DFT results

With PBEsol+SOC, we obtain for a (0001) film of Ca3Mg4Y2 (about 10 Å thick (on the ordered crystal's own axes), with Sr for the outermost Ca) a workfunction of 2.27 eV.

With DFT-PBEsol, we obtain for a (110) slab of Heusler InPd2Sc (space group Fm-3m) (6.9 Å thick film) a workfunction of 4.20 eV.